Calculated properties

## I* on W-precovered, Si-terminated tetragonal WSi2(112) (18.5 W/nm²), cell cross-section 1.24 nm^2
r2SCAN+rVV10//rev-vdW-DF2 results
remark: the same calculation in rev-vdW-DF2 missed its lab check on clean surfaces; the layer is metastable
adsorption energy (negative if bound): -4.62 eV
change in adsorption energy from the clean surface (positive if weaker): -1.78 eV

## SiMe2(NMe2)2 adsorbed on fluorinated anatase TiO2(101), with 5.2 terminal F and 5.2 bridging F per nm², coverage 0.86 per nm², intact
RPBE-D3//r2SCAN+rVV10 results
remark: not checked against measurements; the gap nearly closes, so it's sensitive to the cell and method
adsorption energy (negative if bound): -1.07 eV

## Ni(PF3)4* on Al/Ni-terminated NiAl(110) precovered with 2.4 CH3/nm², cell cross-section 1.64 nm^2
optB88-vdW//rev-vdW-DF2 results
remark: the same calculation in rev-vdW-DF2 missed its lab check on clean surfaces
adsorption energy (negative if bound): -0.67 eV
change in adsorption energy from the clean surface (positive if weaker): -0.04 eV

## SiH2(NEt2)2 adsorbed on a free monolayer of h-BN, 0.74 intact molecules per nm²
r2SCAN+rVV10 results
remark: not checked against measurements
adsorption energy (negative if bound): -0.62 eV